DFT results

o-hafnium oxide (space group Pca2<sub>1</sub>), F<sub>O</sub>–H<sub>i</sub> complex, charge -1, spin 1/2, on the O site with 3 Hf at a mean 2.10 Å, about C1 symmetry, nucleus: Hf with 1 H at 1.98 Å, 6 O at 2.07 to 2.58 Å and 1 F at 2.54 Å, with the most spin | r²SCAN on HSE06 geometries (remark: this charge is never the stable one; the electron may be partly the host's own) | net spin on the atom (in its Voronoi cell): 0.262 electrons
N<sub>2</sub>H<sub>4</sub>* dissociation to 2 NH<sub>2</sub>* on the Ir(211) surface covered with 9.1 NH per nm², 1.09 nm² cell | harmonic transition-state theory on r²SCAN+rVV10//rev-vdW-DF2 (remark: the same calculation in rev-vdW-DF2 missed its lab check on clean surfaces' barriers; the barrier may be too high, as the path starts above the reactants' lowest state; the saddle has no imaginary mode on a rigid slab; the layer rearranges into a higher form than its reference, and a lower one may exist; the barrier may be too low, as DFT didn't follow the whole path; any barrier to entering the layer is left out) | log10 of the reaction probability per collision from the gas (300 °C, if the layer doesn't block it): -1.2
OH-terminated α-cristobalite SiO<sub>2</sub>(101) with 4.9 single Si-OH groups per nm², band of the bend of OH bonded to Hf and Si (one mode per cell) at the reacting site after the step La-O-H* + HfCl4 → La-O-HfCl3* + HCl (earlier: LaCp3 binds at O-H and loses Cp as CpH, then H2O replaces the grafted group's Cp with OH, releasing CpH (twice)), 1.6 nm² cell | r²SCAN+rVV10 (remark: the product may have lower forms) | share of the named motion in the band: 79 %
monoclinic gallium oxide, Mg<sub>Ga</sub>–Si<sub>Ga</sub> complex, charge +1, spin 1/2, on the Ga site with 4 O at a mean 1.84 Å and the Ga site with 6 O at a mean 2.00 Å, about C1 symmetry | PBEsol on HSE06 geometries | net spin on all the Ga atoms: -0.02 electrons | net spin on all the Mg atoms: 0.00 electrons | net spin on all the O atoms: 1.02 electrons | net spin on all the Si atoms: 0.00 electrons
wurtzite aluminum nitride, Si<sub>Al</sub>–v<sub>Al</sub> complex, charge +1, C1 symmetry | PBEsol at r²SCAN's lattice (remark: the ground state's spin is unsure) | bond length Si-N (the shortest at the defect): 1.736 Å
hydroxylated wz-ZnO(0001) (5.6 μ-OH nm⁻²), Si atom (in SiH3; bonded to 3 H, and to O of the surface) of the adsorbed product of the step O-H* + SiH3(NiPr2) → O-SiH3* + HNiPr2, coverage 0.92 per nm² | PBEsol ΔSCF on r²SCAN+rVV10 geometries (remark: its lab check passed, but had no case like this; the slab has an unscreened polarization field; the slab's own field lowers the top's lines by roughly 0.2 eV against the substrate's; the product may have lower forms) | core-level Si 2p3/2 binding energy (from the vacuum level of the adsorbate-free surface, calibrated to one measured line): 104.50 eV
the reaction Ru(CH2CHCH2)2(cod)* → Ru(CH2CHCH2)(CH2CHCH)(cod)* + H* on Ru(0001) precovered with 7.5 CO per nm², 1.59 nm² cell, cod: 1,5-cyclooctadiene | optB88-vdW//rev-vdW-DF2 (remark: the same calculation in rev-vdW-DF2 missed its lab check on clean surfaces' barriers; any barrier to entering the layer is left out) | energy of the transition state relative to the gas-phase reactant: -0.96 eV
4H-silicon carbide, B<sub>Si</sub>–Mg<sub>Si</sub> complex, 4H polytype, charge 0, C1 symmetry, local vibrational mode: the 2nd highest of 3, in a phonon gap | r²SCAN (remark: the ground state's spin is unsure) | share of the mode's kinetic energy (on a C 1.75 Å from the defect's B): 0.28 | share of the mode's kinetic energy (on a C 1.76 Å from the defect's B): 0.26 | share of the mode's kinetic energy (on the defect's B): 0.13 | share of the mode's kinetic energy (on a C 1.67 Å from the defect's B): 0.04 | share of the mode's kinetic energy (on a C 1.79 Å from the defect's B): 0.02 | share of the mode's kinetic energy (on a nearby C): 0.02
wurtzite gallium nitride (space group P6<sub>3</sub>mc), B<sub>Ga</sub>–Sc<sub>Ga</sub> complex, charge 0, Cs symmetry, local vibrational mode: the 2nd highest of 6 | r²SCAN (remark: may lie within the host's longitudinal optical band) | harmonic wavenumber: 772 cm-1 | harmonic wavenumber (¹⁰B in place of ¹¹B at the defect's B): 789 cm-1 | harmonic wavenumber (¹⁵N in place of ¹⁴N at an N 1.61 Å from the defect's B): 768 cm-1